Computed values

the aqueous conversion of [TeCl(OH)3(H2O)2] (distorted octahedral, singlet) to [TeCl(OH)3(H2O)] (square pyramidal, singlet) (balancing H2O in the liquid state) was studied in PBE0-D3(BJ)/SMD//B3LYP-D4 with no outer waters (remark: not checked against measurements), where its standard Gibbs energy change at 25 °C equals -10.3 kJ/mol. Within r2SCAN+rVV10, the etch step (*Si)2(*SiH)SiCl + H2O(g) → (*Si)2SiCl(OH) + *SiH2 (H2O breaking the Si-Si dimer bond) on hydrogen-passivated Si(100)-2×1 surface with one hydrogen atom on each dimer atom (simulation cell of 1.18 nm²) (remark: not checked against measurements) is found to have an adsorption energy before reaction (negative if bound) of -0.26 eV and a reaction energy (from the separated reactants to the product) of -0.89 eV. W on Al's site in ScAl7N8 (Cm) (an ordered alloy, on the 2a site with 4 N neighbours at a mean 1.91 Å) was studied in r2SCAN with HSE06 band edges, where its highest stable charge equals 3 e and its lowest stable charge equals -2 e. Within transition-state theory on HSE06-D3(BJ)//r2SCAN+rVV10, the reaction OH* + benzotriazole → C6H4N3* + H2O on methylated a-SiO2 slab modeling SiOCH, bearing 2.8 Si-CH3 groups and 1.4 OH groups per nm² (cell footprint 1.45 nm², gas pressure set to 10 Pa) (remark: r2SCAN+rVV10 missed its lab check on sticking probabilities; one patch of a glass that a learned potential made; the slab may have a lower form) is found to have a log10 of the net rate per site in s⁻¹, ignoring competing reactions (150 °C) of -8.0, a log10 of the net rate per site in s⁻¹, ignoring competing reactions (250 °C) of -6.8, a log10 of the net rate per site in s⁻¹, ignoring competing reactions (350 °C) of -6.0 and a log10 of the net rate per site in s⁻¹, ignoring competing reactions (450 °C) of -5.5. Within optB88-vdW//rev-vdW-DF2, MoI3* on the Mo/N-terminated β-Mo2N(001) surface (remark: the same calculation in rev-vdW-DF2 missed its lab check on binding energies; some starts fell apart, so it may be short-lived) is found to have a harmonic free energy of adsorption at 10 Pa (200 °C) of -4.18 eV, a harmonic free energy of adsorption at 10 Pa (300 °C) of -3.89 eV and a harmonic free energy of adsorption at 10 Pa (400 °C) of -3.61 eV. An O atom (bonded to 1 In, 1 Ga and 1 Zn; 2.71 Å from the defect) at an O vacancy holding one H (charge +1; as H on metal; the missing O was bonded to 2 In and 1 Ga; nearest metals Ga at 1.9 Å, In at 2.1 Å, In at 2.5 Å, Ga at 3.5 Å and In at 3.5 Å) in amorphous InGaZnO4 (cooled at 270 K/ps) was studied in HSE06 on r2SCAN geometries (remark: such values missed their lab check; a learned potential made the glass), where its quadrupole coupling C_Q of ¹⁷O equals 5.92 MHz. gaseous Si(CH2Ph)Cl3 (name: (benzyl)trichlorosilane) was studied in PBE0-D3(BJ)//ωB97X-D3(BJ) (remark: not checked against measurements), where its vertical ionization energy equals 8.81 eV, its adiabatic ionization energy equals 8.52 eV and its anion vertical detachment energy equals 2.69 eV. Within PBEsol ΔSCF on r2SCAN geometries, P on Si's site next to interstitial O in beta-Si3N4 (P63/m) (charge -1, atom: O with 1 P at 1.49 Å, part of the defect) (remark: such values missed their lab check) is found to have a core-level O 1s binding-energy shift (relative to O on N's site at charge +1) of -4.39 eV.